r²SCAN run on hexagonal Pd₂Si (P6₃/mmc, No. 194), at 10 GPa finished: electronic density of states near the Fermi level (within about 0.2 eV) = 0.394 states/eV per atom
r²SCAN run on hexagonal FeTa₆P₂ (P6̄2m, No. 189) finished: lowest ω_opt(Γ) (< 0 if imaginary) = 45.40 cm^-1
MACE-MPA-0 (machine-learned potential) run on hexagonal ZrCsI₃ (P6₃/mmc, No. 194) finished: volume per atom = 42.2 Å³/atom
GGA-PBEsol run on alpha-Li₃N, under biaxial strain of +1.2% in the (0001) plane finished: average electron effective mass = 0.31 m_0
GLLB-SC run on monoclinic Be₂Si₂P₃Sb (C2, No. 5) finished: theoretical band-gap energy = 1.38 eV
r²SCAN run on orthorhombic SnCoFeCuGe (Pmma, No. 51), ferromagnetic alignment finished: highest spin moment of any atom = 2.402 μ_B
GGA-PBEsol run on B20 MnSi (P2₁3, No. 198) finished: a = 4.484 angstrom, ρ = 6.119 g/cm^3, average nearest-neighbor distance = 2.267 angstrom, shortest center-to-vertex distance in the Si coordination polyhedron = 2.267 angstrom, first-shell Si bond distance (max.) = 2.771 angstrom; vs experiment: a = 4.548 Å (B20 (FeSi type)), density 5.85 g/cm³ (cubic, theoretical density)
r²SCAN run on ZnSnBr6 (R-3) finished: single-crystal elastic constant C33 = 64.40 GPa, single-crystal elastic constant C44 = 16.48 GPa, Poisson's ratio ν_H in the Hill approximation = 0.271, polycrystalline longitudinal elastic wave velocity v_l = 3.094 km/s, speed of sound (shear waves, polycrystal) = 1.734 km/s, Debye temperature from elastic constants = 188.9 K
EAM (force field) run on tetragonal Ni₄Cu₃Co (P4/mmm, No. 123) finished: lowest ω_opt(Γ) (< 0 if imaginary) = 77.95 cm^-1
vdW-DF-cx run on tetragonal AlPt₃Mg₄ (P4/mmm, No. 123) finished: electronic density of states near the Fermi level (within about 0.2 eV) = 0.316 states/eV per atom
GGA-PBEsol run on tetragonal SnAuCo₂ (P4/mmm, No. 123), under biaxial strain of -1% in the (100) plane finished: lowest ω_opt(Γ) (< 0 if imaginary) = 92.62 cm^-1
HSEsol run on LaAgAuGa2 (P4/nmm) finished: volume per atom = 20.5 Å³/atom
GGA-PBEsol run on rhombohedral Ti₂NiCo₄Ru (R3̄m, No. 166) finished: net spin moment = 0.58 μB per atom
PET-OMat-S (machine-learned potential) run on rhombohedral Rh₃TiCa₂ (R3̄m, No. 166) finished: volume per atom = 18.6 Å³/atom
r²SCAN run on trigonal V₂W₂STe₇ (P3m1, No. 156) finished: electronic density of states near the Fermi level (within about 0.4 eV) = 0.219 states/eV per atom, spin polarisation of the electronic states near the Fermi level = 0.42 %, highest spin moment of any atom = 1.180 μ_B
r²SCAN+rVV10 run on monoclinic C₂BiO₃ (C2/m, No. 12) finished: volume per atom = 13.5 Å³/atom